Relaxed structures from a DFT study of the reaction O-H* + AlBr3 → O-AlBr2* + HBr (first ligand exchange) on hydroxylated monoclinic HfO2(-111), with 2.3 terminal OH and 2.3 bridging OH per nm²

They can include metastable forms, forms that only their symmetry keeps from distorting, and reference structures, such as a clean host or a free molecule. Many lattices were held, and may come from another functional. Learned potentials proposed many of the starting structures, and made any amorphous part.

A slab (1 Al, 3 Br, 12 H, 36 Hf and 78 O atoms), relaxed in r2SCAN+rVV10 with the first 45 atoms held:
130
Lattice="11.8704 0 0 -4.9449 11.0328 0 0 0 27.5" pbc="T T F"
H 5.751 0.775 6.004
H 0.148 4.439 6
H 6.411 8.122 6.001
O 6.536 0.742 6.556
O 0.933 4.409 6.553
O 7.196 8.091 6.554
H 7.313 2.317 6.789
H 1.708 5.995 6.787
H -3.897 9.674 6.787
O 7.827 3.063 7.194
O 2.221 6.74 7.193
O -3.384 10.418 7.194
O 10.59 0.437 7.717
O 4.985 4.115 7.717
O -0.62 7.793 7.717
O 4.18 0.523 7.891
O -1.425 4.201 7.891
O 4.84 7.878 7.891
O 1.743 1.992 8.309
Hf 9.5 2.307 8.263
O 8.008 5.67 8.308
Hf 3.895 5.984 8.263
O 2.403 9.348 8.307
Hf -1.71 9.662 8.263
Hf 6.26 0.164 8.485
O 8.253 0.694 8.528
Hf 3.756 2.563 8.468
Hf 0.655 3.841 8.484
O 2.648 4.372 8.528
Hf -1.849 6.241 8.467
Hf 6.92 7.519 8.484
O -2.957 8.05 8.527
Hf 4.416 9.918 8.467
Hf 0.508 0.409 8.787
Hf 6.774 4.087 8.787
Hf 1.168 7.764 8.787
O 5.817 2.115 9.188
O 0.213 5.793 9.187
O 6.478 9.47 9.187
O -0.555 2.245 9.378
O 5.71 5.923 9.378
O 0.105 9.6 9.378
O 8.502 3.201 9.728
O 2.897 6.879 9.728
O -2.708 10.556 9.728
O 3.697 2.758 10.429
O -1.907 6.45 10.44
O 4.363 10.12 10.434
O 6.603 0.143 10.786
O 1.004 3.826 10.781
O 7.285 7.515 10.798
O 0.21 0.289 10.942
O 6.475 3.983 10.937
O 0.861 7.66 10.942
Hf 5.493 1.978 11.287
Hf -0.122 5.663 11.306
Hf 6.152 9.333 11.288
Hf -0.267 2.277 11.535
Hf 5.999 5.966 11.536
O 4.223 0.412 11.624
O -1.383 4.084 11.603
O 4.883 7.773 11.596
Hf 0.38 9.635 11.585
O 9.628 1.673 11.668
Hf 8.513 3.485 11.749
O 4.024 5.372 11.671
Hf 2.899 7.182 11.745
O -1.599 9.033 11.682
Hf -2.688 10.851 11.752
Hf 8.355 0.118 11.975
Hf 2.756 3.808 11.961
Hf -2.825 7.451 12.012
O 1.774 1.788 12.347
O 2.412 9.165 12.347
O 8.04 5.471 12.357
O 7.231 1.942 12.487
O 1.634 5.638 12.485
O -3.978 9.306 12.545
O 4.555 3.023 12.818
O 5.206 10.338 12.846
O -1.065 6.654 12.871
O -0.28 2.542 13.559
O 6.011 6.267 13.566
O 0.315 9.854 13.633
O 8.798 3.486 13.894
O 3.216 7.205 13.896
O 2.42 3.689 14.035
O -2.377 10.863 13.952
O -3.141 7.355 14.136
O 3.088 11.023 14.066
Hf 1.465 1.705 14.489
Hf 7.736 5.334 14.48
Hf 2.107 9.039 14.484
O 5.59 1.412 14.745
Hf -3.641 9.322 14.721
Hf 7.591 1.922 14.804
Hf 4.491 3.255 14.774
O -0.012 5.053 14.751
Hf 1.987 5.608 14.779
O 6.273 8.769 14.835
Hf 5.131 10.576 14.804
Hf -1.097 6.825 14.906
O 0.907 7.434 14.925
O 0.236 0.105 14.968
Hf -1.267 3.445 15.037
O 6.51 3.774 14.959
Hf 4.991 7.155 15.026
Hf -0.59 10.916 15.163
O 9.667 1.556 15.4
O 4.071 5.271 15.374
O 3.255 1.757 15.483
O 9.496 5.256 15.526
O 3.925 9.012 15.546
O -1.648 8.933 15.644
O 1.17 10.062 16.042
O 0.424 2.706 16.073
O 6.667 6.33 16.091
H 0.948 3.457 16.48
H 1.651 10.76 16.549
H 7.213 6.911 16.638
O 7.316 1.384 16.732
O 1.747 4.939 16.678
O -3.762 8.904 16.818
H 8.068 1.4 17.33
H 2.51 4.915 17.261
Al -2.08 8.84 17.527
H 7.418 9.058 17.475
Br -0.721 6.897 17.706
Br -1.136 11.006 17.89
Br -3.036 8.652 19.7

A slab (1 Al, 3 Br, 12 H, 36 Hf and 78 O atoms), relaxed in r2SCAN+rVV10 with the first 45 atoms held:
130
Lattice="11.8704 0 0 -4.9449 11.0328 0 0 0 27.5" pbc="T T F"
H 5.751 0.775 6.004
H 0.148 4.439 6
H 6.411 8.122 6.001
O 6.536 0.742 6.556
O 0.933 4.409 6.553
O 7.196 8.091 6.554
H 7.313 2.317 6.789
H 1.708 5.995 6.787
H -3.897 9.674 6.787
O 7.827 3.063 7.194
O 2.221 6.74 7.193
O -3.384 10.418 7.194
O 10.59 0.437 7.717
O 4.985 4.115 7.717
O -0.62 7.793 7.717
O 4.18 0.523 7.891
O -1.425 4.201 7.891
O 4.84 7.878 7.891
O 1.743 1.992 8.309
Hf 9.5 2.307 8.263
O 8.008 5.67 8.308
Hf 3.895 5.984 8.263
O 2.403 9.348 8.307
Hf -1.71 9.662 8.263
Hf 6.26 0.164 8.485
O 8.253 0.694 8.528
Hf 3.756 2.563 8.468
Hf 0.655 3.841 8.484
O 2.648 4.372 8.528
Hf -1.849 6.241 8.467
Hf 6.92 7.519 8.484
O -2.957 8.05 8.527
Hf 4.416 9.918 8.467
Hf 0.508 0.409 8.787
Hf 6.774 4.087 8.787
Hf 1.168 7.764 8.787
O 5.817 2.115 9.188
O 0.213 5.793 9.187
O 6.478 9.47 9.187
O -0.555 2.245 9.378
O 5.71 5.923 9.378
O 0.105 9.6 9.378
O 8.502 3.201 9.728
O 2.897 6.879 9.728
O -2.708 10.556 9.728
O 3.697 2.77 10.439
O -1.909 6.447 10.441
O 4.372 10.111 10.428
O 6.608 0.167 10.778
O 1.002 3.827 10.791
O 7.277 7.504 10.792
O 0.21 0.295 10.94
O 6.468 3.97 10.938
O 0.863 7.653 10.944
Hf 5.476 1.983 11.291
Hf -0.12 5.667 11.312
Hf 6.169 9.324 11.293
Hf -0.269 2.277 11.539
Hf 5.995 5.959 11.54
O 4.22 0.416 11.609
O -1.385 4.09 11.616
O 4.885 7.768 11.637
Hf 0.386 9.641 11.565
O 9.613 1.685 11.652
Hf 8.513 3.503 11.739
O 4.013 5.357 11.666
Hf 2.899 7.158 11.746
O -1.581 9.038 11.682
Hf -2.693 10.848 11.761
Hf 8.368 0.111 11.944
Hf 2.744 3.801 11.994
Hf -2.829 7.463 12.01
O 8.015 5.471 12.349
O 2.456 9.157 12.297
O 1.765 1.799 12.357
O 7.223 1.943 12.528
O 1.625 5.629 12.508
O -3.954 9.299 12.509
O 5.224 10.379 12.816
O 4.549 3.003 12.859
O -1.052 6.677 12.878
O -0.308 2.504 13.572
O 5.942 6.181 13.573
O 0.414 9.916 13.577
O 8.779 3.493 13.871
O 3.104 7.207 13.944
O -2.398 10.899 13.952
O 3.097 11.009 14.046
O 2.404 3.678 14.079
O -3.212 7.285 14.106
Hf 2.17 9.086 14.431
Hf 1.463 1.687 14.51
Hf 7.685 5.34 14.493
Hf 7.586 1.928 14.692
O -0.022 5.073 14.742
O 6.271 8.736 14.683
O 5.61 1.384 14.822
Hf 4.476 3.23 14.823
Hf -3.601 9.271 14.799
Hf 5.19 10.563 14.775
Hf 1.976 5.585 14.865
Hf -1.205 6.817 14.902
O 0.247 0.085 15.006
Hf -1.276 3.45 15.034
Hf 4.993 7.163 15.035
O 6.516 3.733 15.05
Hf -0.625 10.856 15.141
O -1.497 8.865 15.227
O 0.915 7.494 15.34
O 9.59 1.577 15.419
O 4.054 5.256 15.381
O 3.25 1.727 15.531
O 9.459 5.227 15.524
O 3.966 9.045 15.496
O 1.144 9.936 16.028
O 0.384 2.696 16.084
O 6.657 6.403 16.076
H 0.91 3.424 16.527
H 7.192 7.143 16.483
H 6.816 0.242 16.699
O 1.71 4.885 16.727
O -3.88 8.659 16.689
O 7.33 1.105 16.758
Al 0.597 8.49 16.941
H 8.146 0.93 17.244
H -3.145 8.662 17.316
H 2.353 5.017 17.43
Br -1.015 6.918 17.746
Br -1.029 10.53 17.834
Br 2.389 8.069 18.351

A slab (1 Al, 3 Br, 12 H, 36 Hf and 78 O atoms), relaxed in r2SCAN+rVV10 with the first 45 atoms held:
130
Lattice="11.8704 0 0 -4.9449 11.0328 0 0 0 27.5" pbc="T T F"
H 5.751 0.775 6.004
H 0.148 4.439 6
H 6.411 8.122 6.001
O 6.536 0.742 6.556
O 0.933 4.409 6.553
O 7.196 8.091 6.554
H 7.313 2.317 6.789
H 1.708 5.995 6.787
H -3.897 9.674 6.787
O 7.827 3.063 7.194
O 2.221 6.74 7.193
O -3.384 10.418 7.194
O 10.59 0.437 7.717
O 4.985 4.115 7.717
O -0.62 7.793 7.717
O 4.18 0.523 7.891
O -1.425 4.201 7.891
O 4.84 7.878 7.891
O 1.743 1.992 8.309
Hf 9.5 2.307 8.263
O 8.008 5.67 8.308
Hf 3.895 5.984 8.263
O 2.403 9.348 8.307
Hf -1.71 9.662 8.263
Hf 6.26 0.164 8.485
O 8.253 0.694 8.528
Hf 3.756 2.563 8.468
Hf 0.655 3.841 8.484
O 2.648 4.372 8.528
Hf -1.849 6.241 8.467
Hf 6.92 7.519 8.484
O -2.957 8.05 8.527
Hf 4.416 9.918 8.467
Hf 0.508 0.409 8.787
Hf 6.774 4.087 8.787
Hf 1.168 7.764 8.787
O 5.817 2.115 9.188
O 0.213 5.793 9.187
O 6.478 9.47 9.187
O -0.555 2.245 9.378
O 5.71 5.923 9.378
O 0.105 9.6 9.378
O 8.502 3.201 9.728
O 2.897 6.879 9.728
O -2.708 10.556 9.728
O 3.7 2.778 10.437
O -1.903 6.438 10.434
O 4.364 10.121 10.435
O 6.607 0.151 10.785
O 1.013 3.83 10.788
O 7.274 7.519 10.789
O 0.207 0.291 10.94
O 6.468 3.982 10.942
O 0.862 7.65 10.937
Hf 5.484 1.992 11.306
Hf -0.104 5.65 11.292
Hf 6.145 9.335 11.289
Hf -0.266 2.281 11.542
Hf 0.386 9.634 11.538
O 4.219 0.411 11.597
O -1.376 4.09 11.612
Hf 5.993 5.966 11.568
O 4.877 7.774 11.598
O 9.628 1.679 11.672
Hf 8.512 3.494 11.749
O 4.026 5.367 11.705
O -1.601 9.036 11.671
Hf -2.693 10.861 11.741
Hf 2.905 7.175 11.754
Hf 8.356 0.121 11.975
Hf 2.767 3.788 12.006
Hf -2.846 7.457 11.974
O 1.763 1.798 12.344
O 8.033 5.475 12.339
O 2.415 9.156 12.341
O 7.239 1.954 12.491
O 1.639 5.628 12.51
O -3.983 9.301 12.544
O -1.057 6.682 12.837
O 4.532 2.982 12.865
O 5.218 10.346 12.853
O -0.288 2.52 13.573
O 6.026 6.31 13.591
O 0.351 9.882 13.571
O 8.812 3.53 13.906
O 3.187 7.239 13.932
O -2.409 10.881 13.885
O 3.073 11.029 14.049
O 2.403 3.635 14.097
O -3.173 7.333 14.082
Hf 1.463 1.689 14.505
Hf 7.725 5.356 14.486
Hf 2.108 9.057 14.493
O 5.588 1.383 14.746
O -0.019 5.071 14.717
Hf -3.609 9.3 14.694
Hf 7.583 1.923 14.78
Hf 1.985 5.61 14.79
Hf -1.111 6.876 14.8
Hf 5.151 10.592 14.812
Hf 4.473 3.204 14.873
O 6.512 3.758 14.914
O 6.284 8.753 14.878
O 0.266 0.076 15.028
Hf -1.262 3.472 15.034
O 0.886 7.453 14.998
Hf -0.608 10.835 15.045
Hf 4.96 7.186 15.091
O 4.059 5.249 15.26
O 9.668 1.57 15.384
O -1.619 8.942 15.43
O 3.905 9.088 15.507
O 3.238 1.614 15.564
O -2.347 5.341 15.562
O 0.415 2.719 16.085
O 6.653 6.227 16.125
O 1.061 10.069 16.088
H 0.94 3.469 16.487
H 1.589 10.818 16.49
O 7.334 1.278 16.688
O 1.72 4.991 16.697
H 7.478 7.697 16.736
O 8.003 8.535 16.794
H 8.105 1.255 17.262
H 2.478 4.968 17.292
H -3.058 8.333 17.281
Al 6.09 5.547 17.642
Br 5 3.48 17.782
Br 4.411 7.181 17.963
Br 7.783 5.633 19.152

A slab (1 Al, 3 Br, 12 H, 36 Hf and 78 O atoms), relaxed in r2SCAN+rVV10 with the first 45 atoms held:
130
Lattice="11.8704 0 0 -4.9449 11.0328 0 0 0 27.5" pbc="T T F"
H 5.751 0.775 6.004
H 0.148 4.439 6
H 6.411 8.122 6.001
O 6.536 0.742 6.556
O 0.933 4.409 6.553
O 7.196 8.091 6.554
H 7.313 2.317 6.789
H 1.708 5.995 6.787
H -3.897 9.674 6.787
O 7.827 3.063 7.194
O 2.221 6.74 7.193
O -3.384 10.418 7.194
O 10.59 0.437 7.717
O 4.985 4.115 7.717
O -0.62 7.793 7.717
O 4.18 0.523 7.891
O -1.425 4.201 7.891
O 4.84 7.878 7.891
O 1.743 1.992 8.309
Hf 9.5 2.307 8.263
O 8.008 5.67 8.308
Hf 3.895 5.984 8.263
O 2.403 9.348 8.307
Hf -1.71 9.662 8.263
Hf 6.26 0.164 8.485
O 8.253 0.694 8.528
Hf 3.756 2.563 8.468
Hf 0.655 3.841 8.484
O 2.648 4.372 8.528
Hf -1.849 6.241 8.467
Hf 6.92 7.519 8.484
O -2.957 8.05 8.527
Hf 4.416 9.918 8.467
Hf 0.508 0.409 8.787
Hf 6.774 4.087 8.787
Hf 1.168 7.764 8.787
O 5.817 2.115 9.188
O 0.213 5.793 9.187
O 6.478 9.47 9.187
O -0.555 2.245 9.378
O 5.71 5.923 9.378
O 0.105 9.6 9.378
O 8.502 3.201 9.728
O 2.897 6.879 9.728
O -2.708 10.556 9.728
O 3.697 2.766 10.438
O -1.91 6.448 10.441
O 4.373 10.116 10.43
O 6.61 0.168 10.781
O 1.002 3.827 10.787
O 7.275 7.505 10.792
O 0.209 0.294 10.941
O 6.47 3.969 10.938
O 0.863 7.652 10.943
Hf 5.478 1.982 11.291
Hf -0.121 5.668 11.312
Hf 6.167 9.325 11.297
Hf -0.268 2.277 11.538
Hf 5.995 5.958 11.541
O 4.221 0.416 11.612
O -1.386 4.091 11.614
O 4.886 7.767 11.643
Hf 0.386 9.64 11.563
O 9.614 1.686 11.659
Hf 8.514 3.505 11.739
O 4.013 5.357 11.659
Hf 2.899 7.156 11.744
O -1.582 9.038 11.679
Hf -2.693 10.847 11.761
Hf 8.37 0.11 11.951
Hf 2.744 3.801 11.989
Hf -2.83 7.463 12.011
O 8.015 5.474 12.348
O 2.459 9.156 12.294
O 1.768 1.797 12.353
O 7.226 1.942 12.533
O 1.624 5.628 12.505
O -3.955 9.298 12.511
O 5.217 10.376 12.827
O 4.555 3.016 12.851
O -1.053 6.679 12.879
O -0.293 2.522 13.565
O 5.939 6.163 13.577
O 0.412 9.902 13.576
O 8.764 3.507 13.872
O 3.104 7.197 13.938
O -2.398 10.899 13.951
O 2.407 3.678 14.074
O -3.213 7.283 14.109
O 3.083 11 14.061
Hf 2.173 9.075 14.423
Hf 1.463 1.687 14.508
Hf 7.685 5.338 14.498
Hf 7.591 1.928 14.692
O -0.024 5.077 14.738
O 6.271 8.731 14.687
O 5.603 1.383 14.789
Hf 4.477 3.23 14.814
Hf -3.603 9.272 14.802
Hf 5.181 10.564 14.79
Hf 1.976 5.579 14.862
Hf -1.206 6.818 14.901
O 0.246 0.084 15.003
Hf -1.276 3.449 15.029
Hf 4.992 7.16 15.037
O 6.523 3.721 15.097
Hf -0.622 10.855 15.133
O -1.499 8.868 15.232
O 0.918 7.486 15.339
O 9.602 1.578 15.354
O 4.053 5.252 15.385
O 3.252 1.733 15.527
O 9.461 5.229 15.529
O 3.963 9.029 15.49
O 1.151 9.924 16.025
O 0.381 2.695 16.081
O 6.657 6.402 16.081
H 0.905 3.422 16.528
H 7.192 7.146 16.483
H 6.874 0.179 16.665
O 1.702 4.883 16.726
O -3.879 8.658 16.692
O 7.367 1.051 16.792
Al 0.626 8.47 16.935
H -3.14 8.649 17.315
H 2.336 5.029 17.434
H 6.896 1.507 17.499
Br -1.021 6.953 17.756
Br -1.002 10.598 17.835
Br 2.405 8.032 18.345

A slab (1 Al, 2 Br, 11 H, 36 Hf and 78 O atoms), relaxed in r2SCAN+rVV10 with the first 45 atoms held:
128
Lattice="11.8704 0 0 -4.9449 11.0328 0 0 0 27.5" pbc="T T F"
H 5.751 0.775 6.004
H 0.148 4.439 6
H 6.411 8.122 6.001
O 6.536 0.742 6.556
O 0.933 4.409 6.553
O 7.196 8.091 6.554
H 7.313 2.317 6.789
H 1.708 5.995 6.787
H -3.897 9.674 6.787
O 7.827 3.063 7.194
O 2.221 6.74 7.193
O -3.384 10.418 7.194
O 10.59 0.437 7.717
O 4.985 4.115 7.717
O -0.62 7.793 7.717
O 4.18 0.523 7.891
O -1.425 4.201 7.891
O 4.84 7.878 7.891
O 1.743 1.992 8.309
Hf 9.5 2.307 8.263
O 8.008 5.67 8.308
Hf 3.895 5.984 8.263
O 2.403 9.348 8.307
Hf -1.71 9.662 8.263
Hf 6.26 0.164 8.485
O 8.253 0.694 8.528
Hf 3.756 2.563 8.468
Hf 0.655 3.841 8.484
O 2.648 4.372 8.528
Hf -1.849 6.241 8.467
Hf 6.92 7.519 8.484
O -2.957 8.05 8.527
Hf 4.416 9.918 8.467
Hf 0.508 0.409 8.787
Hf 6.774 4.087 8.787
Hf 1.168 7.764 8.787
O 5.817 2.115 9.188
O 0.213 5.793 9.187
O 6.478 9.47 9.187
O -0.555 2.245 9.378
O 5.71 5.923 9.378
O 0.105 9.6 9.378
O 8.502 3.201 9.728
O 2.897 6.879 9.728
O -2.708 10.556 9.728
O 3.697 2.758 10.432
O -1.905 6.449 10.438
O 4.357 10.119 10.433
O 6.604 0.146 10.782
O 1.006 3.822 10.782
O 7.277 7.504 10.79
O 0.209 0.295 10.938
O 6.475 3.981 10.937
O 0.864 7.658 10.94
Hf 5.492 1.977 11.289
Hf -0.115 5.656 11.294
Hf 6.151 9.334 11.29
Hf -0.268 2.273 11.537
Hf 5.997 5.961 11.54
O 4.224 0.413 11.631
O -1.38 4.086 11.61
O 4.884 7.771 11.611
Hf 0.387 9.636 11.572
O 9.623 1.681 11.665
Hf 8.512 3.492 11.749
O 4.019 5.367 11.666
Hf 2.901 7.178 11.748
O -1.586 9.033 11.685
Hf -2.693 10.841 11.758
Hf 8.355 0.121 11.975
Hf 2.756 3.803 11.97
Hf -2.841 7.465 12.002
O 1.777 1.782 12.358
O 8.038 5.477 12.36
O 2.416 9.159 12.356
O 7.231 1.946 12.493
O 1.632 5.633 12.491
O -3.975 9.303 12.502
O 4.56 3.027 12.825
O 5.2 10.364 12.834
O -1.054 6.662 12.854
O -0.278 2.527 13.563
O 5.987 6.22 13.573
O 0.349 9.889 13.615
O 8.795 3.496 13.897
O 3.204 7.201 13.907
O -2.398 10.851 13.977
O 2.427 3.679 14.05
O -3.144 7.348 14.113
O 3.084 11.023 14.074
Hf 1.467 1.685 14.497
Hf 7.734 5.355 14.495
Hf 2.109 9.038 14.5
O 5.598 1.42 14.734
O 0.003 5.039 14.735
O 6.23 8.757 14.713
Hf 7.595 1.935 14.798
Hf 4.495 3.254 14.782
Hf 1.997 5.601 14.792
Hf -1.079 6.801 14.839
Hf -3.697 9.295 14.785
Hf 5.121 10.576 14.798
O 0.21 0.106 14.97
Hf -1.266 3.437 15.031
O 6.514 3.785 14.996
Hf 4.991 7.151 15.03
O 0.913 7.425 14.981
Hf -0.577 10.915 15.116
O 9.657 1.565 15.405
O 4.065 5.263 15.399
O 3.269 1.742 15.506
O -2.349 5.264 15.521
O -1.474 8.893 15.499
O 3.918 9.014 15.559
O 0.422 2.701 16.08
O 6.697 6.415 16.085
O 1.144 10.081 16.065
H 0.941 3.455 16.482
H 7.219 7.132 16.514
H 1.645 10.804 16.526
O 7.306 1.37 16.728
O 1.718 4.962 16.701
O -3.736 8.781 16.726
Al -2.08 8.806 17.182
H 8.075 1.363 17.306
H 2.486 4.931 17.278
Br -1.039 6.939 17.996
Br -1.366 10.854 18.005

A slab (1 Al, 2 Br, 11 H, 36 Hf and 78 O atoms), relaxed in r2SCAN+rVV10 with the first 45 atoms held:
128
Lattice="11.8704 0 0 -4.9449 11.0328 0 0 0 27.5" pbc="T T F"
H 5.751 0.775 6.004
H 0.148 4.439 6
H 6.411 8.122 6.001
O 6.536 0.742 6.556
O 0.933 4.409 6.553
O 7.196 8.091 6.554
H 7.313 2.317 6.789
H 1.708 5.995 6.787
H -3.897 9.674 6.787
O 7.827 3.063 7.194
O 2.221 6.74 7.193
O -3.384 10.418 7.194
O 10.59 0.437 7.717
O 4.985 4.115 7.717
O -0.62 7.793 7.717
O 4.18 0.523 7.891
O -1.425 4.201 7.891
O 4.84 7.878 7.891
O 1.743 1.992 8.309
Hf 9.5 2.307 8.263
O 8.008 5.67 8.308
Hf 3.895 5.984 8.263
O 2.403 9.348 8.307
Hf -1.71 9.662 8.263
Hf 6.26 0.164 8.485
O 8.253 0.694 8.528
Hf 3.756 2.563 8.468
Hf 0.655 3.841 8.484
O 2.648 4.372 8.528
Hf -1.849 6.241 8.467
Hf 6.92 7.519 8.484
O -2.957 8.05 8.527
Hf 4.416 9.918 8.467
Hf 0.508 0.409 8.787
Hf 6.774 4.087 8.787
Hf 1.168 7.764 8.787
O 5.817 2.115 9.188
O 0.213 5.793 9.187
O 6.478 9.47 9.187
O -0.555 2.245 9.378
O 5.71 5.923 9.378
O 0.105 9.6 9.378
O 8.502 3.201 9.728
O 2.897 6.879 9.728
O -2.708 10.556 9.728
O 3.697 2.764 10.434
O -1.906 6.446 10.436
O 4.358 10.122 10.432
O 6.604 0.148 10.783
O 1.01 3.818 10.784
O 7.276 7.504 10.787
O 0.21 0.296 10.938
O 6.474 3.981 10.938
O 0.865 7.659 10.94
Hf 5.49 1.979 11.29
Hf -0.11 5.652 11.289
Hf 6.149 9.334 11.29
Hf -0.267 2.273 11.538
Hf 5.996 5.961 11.54
O 4.224 0.412 11.629
O -1.377 4.085 11.611
O 4.882 7.771 11.605
Hf 0.389 9.637 11.571
O 9.625 1.681 11.666
Hf 8.513 3.492 11.748
O 4.02 5.367 11.676
Hf 2.9 7.178 11.749
O -1.585 9.032 11.684
Hf -2.692 10.838 11.756
Hf 8.356 0.122 11.975
Hf 2.755 3.804 11.982
Hf -2.844 7.466 11.994
O 1.781 1.779 12.361
O 8.04 5.475 12.357
O 2.417 9.161 12.353
O 7.232 1.948 12.494
O 1.632 5.633 12.489
O -3.976 9.303 12.499
O 4.553 3.02 12.83
O -1.054 6.66 12.841
O 5.201 10.365 12.835
O -0.273 2.524 13.567
O 6.002 6.243 13.569
O 0.35 9.889 13.614
O 8.804 3.498 13.896
O 3.203 7.213 13.911
O -2.394 10.841 13.978
O 2.413 3.673 14.071
O -3.139 7.352 14.105
O 3.088 11.025 14.074
Hf 1.478 1.676 14.493
Hf 7.734 5.358 14.492
Hf 2.113 9.041 14.499
O 5.606 1.413 14.741
O 0.004 5.041 14.744
O 6.231 8.759 14.713
Hf 7.599 1.935 14.8
Hf 4.497 3.249 14.789
Hf 2.013 5.611 14.81
Hf -1.078 6.804 14.815
Hf -3.7 9.292 14.785
Hf 5.123 10.577 14.799
O 0.213 0.106 14.974
Hf -1.266 3.442 15.024
O 6.522 3.782 14.987
Hf 4.992 7.148 15.034
O 0.906 7.43 14.965
Hf -0.571 10.91 15.12
O 4.089 5.245 15.33
O 9.665 1.57 15.408
O 3.271 1.727 15.508
O -2.348 5.273 15.52
O -1.464 8.879 15.512
O 3.923 9.018 15.56
O 0.436 2.705 16.092
O 6.699 6.412 16.083
O 1.148 10.076 16.069
H 0.975 3.407 16.516
H 7.22 7.126 16.519
H 1.65 10.799 16.529
O 7.314 1.364 16.728
O -3.735 8.778 16.727
O 1.834 5.221 16.765
Al -2.081 8.807 17.186
H 8.08 1.359 17.309
H 1.112 5.582 17.291
Br -1.359 10.844 18.015
Br -1.106 6.923 18.075

A slab (1 Al, 2 Br, 11 H, 36 Hf and 78 O atoms), relaxed in r2SCAN+rVV10 with the first 45 atoms held:
128
Lattice="11.8704 0 0 -4.9449 11.0328 0 0 0 27.5" pbc="T T F"
H 5.751 0.775 6.004
H 0.148 4.439 6
H 6.411 8.122 6.001
O 6.536 0.742 6.556
O 0.933 4.409 6.553
O 7.196 8.091 6.554
H 7.313 2.317 6.789
H 1.708 5.995 6.787
H -3.897 9.674 6.787
O 7.827 3.063 7.194
O 2.221 6.74 7.193
O -3.384 10.418 7.194
O 10.59 0.437 7.717
O 4.985 4.115 7.717
O -0.62 7.793 7.717
O 4.18 0.523 7.891
O -1.425 4.201 7.891
O 4.84 7.878 7.891
O 1.743 1.992 8.309
Hf 9.5 2.307 8.263
O 8.008 5.67 8.308
Hf 3.895 5.984 8.263
O 2.403 9.348 8.307
Hf -1.71 9.662 8.263
Hf 6.26 0.164 8.485
O 8.253 0.694 8.528
Hf 3.756 2.563 8.468
Hf 0.655 3.841 8.484
O 2.648 4.372 8.528
Hf -1.849 6.241 8.467
Hf 6.92 7.519 8.484
O -2.957 8.05 8.527
Hf 4.416 9.918 8.467
Hf 0.508 0.409 8.787
Hf 6.774 4.087 8.787
Hf 1.168 7.764 8.787
O 5.817 2.116 9.188
O 0.213 5.793 9.187
O 6.478 9.47 9.187
O -0.556 2.245 9.378
O 5.71 5.923 9.378
O 0.104 9.6 9.378
O 8.502 3.201 9.728
O 2.897 6.879 9.728
O -2.708 10.556 9.728
O 3.697 2.768 10.434
O -1.905 6.44 10.434
O 4.363 10.121 10.436
O 6.61 0.145 10.784
O 1.006 3.827 10.781
O 7.273 7.519 10.791
O 0.209 0.293 10.941
O 6.469 3.98 10.939
O 0.864 7.652 10.936
Hf 5.491 1.983 11.292
Hf -0.109 5.653 11.292
Hf 6.146 9.335 11.292
Hf -0.27 2.278 11.544
Hf 0.387 9.631 11.54
O 4.222 0.413 11.607
O -1.378 4.089 11.618
Hf 5.993 5.964 11.563
O 4.881 7.771 11.604
O 9.626 1.678 11.673
O 4.022 5.361 11.685
O -1.599 9.04 11.67
Hf -2.697 10.858 11.746
Hf 8.51 3.494 11.75
Hf 2.909 7.17 11.758
Hf 8.358 0.119 11.982
Hf 2.753 3.796 11.984
Hf -2.847 7.464 11.98
O 1.766 1.8 12.348
O 8.03 5.478 12.339
O 2.422 9.148 12.35
O 7.236 1.952 12.489
O 1.634 5.627 12.5
O -3.983 9.307 12.543
O 4.54 3.004 12.836
O -1.053 6.687 12.837
O 5.216 10.348 12.854
O -0.283 2.521 13.576
O 5.987 6.26 13.593
O 0.355 9.874 13.569
O 8.804 3.514 13.909
O 3.202 7.196 13.939
O -2.411 10.886 13.903
O 2.419 3.653 14.08
O -3.165 7.343 14.078
O 3.075 11.027 14.06
Hf 1.465 1.691 14.508
Hf 7.722 5.354 14.491
Hf 2.115 9.038 14.494
O 5.586 1.384 14.715
O -0.012 5.067 14.716
Hf -3.618 9.295 14.732
Hf 7.585 1.924 14.79
Hf 4.488 3.207 14.802
Hf 1.988 5.604 14.802
Hf -1.109 6.876 14.803
Hf 5.145 10.58 14.816
O 6.277 8.757 14.874
O 0.258 0.087 15.016
Hf -1.265 3.471 15.034
O 6.499 3.751 14.958
O 0.892 7.447 14.999
Hf -0.602 10.832 15.033
Hf 4.991 7.141 15.128
O 9.659 1.567 15.401
O 4.057 5.226 15.39
O -1.598 8.944 15.429
O -2.335 5.332 15.544
O 3.9 9.058 15.498
O 3.26 1.654 15.567
O 6.766 6.316 16.04
O 0.419 2.721 16.087
O 1.067 10.072 16.082
H 0.931 3.472 16.498
H 1.586 10.822 16.488
O 7.283 1.328 16.71
O 1.689 5.021 16.721
O -3.796 8.69 16.85
H -2.914 8.774 17.238
H 8.045 1.304 17.296
H 2.45 5.019 17.309
Al 7.214 7.227 17.44
Br 5.009 7.71 18.074
Br 8.525 6.297 19.03
